Computed values

| formula | symmetry | system | functional | remark | formation energy E_f [eV] |
|---|---|---|---|---|---|
| copper molybdate-III | - | neutral vacant O site (Va(O)), 2i, frac. coords. 0.28 0.95 0.91, μ_O at the O-rich limit | r2SCAN | - | 2.57 |
| Dy6 Mn23 | Fm3̄m | neutral vacant Dy site (Va(Dy)), μ_Dy at the Dy-rich limit | r2SCAN | - | 2.98 |
| Ag3 Pt1 | Pm3̄m | neutral vacant Pt site (Va(Pt)), μ_Pt at the Pt-rich limit | r2SCAN | - | 0.81 |
| La4PdO7 | C2/m | neutral Pd vacancy, Pd-rich | r2SCAN | Another defect let the crystal relax to a form that is 3 meV per atom lower, so the crystal is unstable at 0 K | 1.87 |
| Al2 C2 Ca1 | P3̄m1 | neutral vacant Al site (Va(Al)), μ_Al at the Al-rich limit | r2SCAN | - | 5.21 |
| Ge6 Mn6 Sc1 | P6/mmm | neutral vacant Mn site (Va(Mn)), μ_Mn at the Mn-rich limit | r2SCAN | - | 1.58 |
| Co2 Ga2 Ge1 | P3̄m1 | neutral vacant Ge site (Va(Ge)), μ_Ge at the Ge-rich limit | r2SCAN | ends as Co on Ge's site beside a vacancy of Co | 1.21 |
| Ca3Ir4Si4 | I-43m | neutral Si vacancy, Si-rich | r2SCAN | - | 3.57 |
| chalcopyrite Ga₂AsP | - | neutral vacant Ga site (Va(Ga)), μ_Ga at the Ga-rich limit | r2SCAN | - | 4.23 |
| Mg15Cr | P-6m2 | neutral Cr vacancy, Cr-rich | r2SCAN | - | 0.34 |
| C1 Ga1 Mn3 | Pm3̄m | neutral vacant C site (Va(C)), μ_C at the C-rich limit | r2SCAN | - | 0.24 |
| Al2 Ge1 S1 | I4̄2d | neutral vacant S site (Va(S)), μ_S at the S-rich limit | r2SCAN | - | 4.31 |
| CaZn2Si2O7·H2O | Aea2 | neutral Ca vacancy, Ca-rich | r2SCAN | - | 9.75 |
| cobalt pyrovanadate | P2₁/c | neutral vacant Co site (Va(Co)), Wyckoff position 4e at (0.31, 0.11, 0.18), Co-rich limit | r2SCAN+U | - | 4.34 |
| Zr4Ni2H9 | P-1 | neutral H vacancy, site 2i at 0.37 0.62 0.38, H-rich | r2SCAN | - | 0.57 |
| Ge1 O6 Sc1 Ta1 | P4₂nm | neutral vacant O site (Va(O)), 4c site (0.2, 0.2, 0.18), under O-rich conditions | r2SCAN | - | 5.28 |
| Sn3(PO4)F3 | R3 | neutral F vacancy, F-rich | r2SCAN | - | 4.88 |
| Pb2ZrTiO6 | I4mm | neutral Zr vacancy, Zr-rich | r2SCAN | - | 12.54 |
| Li4GeO4 | Cmcm | neutral Li vacancy, site 8g at 0.15 0.27 0.25, Li-rich | r2SCAN | - | 4.64 |
| Ca1 Ni3 | R3̄m | neutral vacant Ni site (Va(Ni)), 6c site (0, 0, 0.33), under Ni-rich conditions | r2SCAN | - | 1.00 |
| 413 MAX phase AlTi₄N₃ | - | neutral vacant Ti site (Va(Ti)), Wyckoff position 4f (1/3, 2/3, 0.05), Ti-rich conditions | r2SCAN | - | 3.56 |
| Mo1 O6 Sn2 | P4₂/mnm | neutral vacant Sn site (Va(Sn)), μ_Sn at the Sn-rich limit | r2SCAN+U | - | 4.49 |
| Bi1 Sb7 Te12 | C2/m | neutral vacant Bi site (Va(Bi)), μ_Bi at the Bi-rich limit | r2SCAN+rVV10 | - | 0.87 |
| D03 Ta₃W | - | neutral vacant Ta site (Va(Ta)), Wyckoff 4a, (x, y, z) = (0, 0, 0), Ta-rich chemical potentials | r2SCAN | - | 2.81 |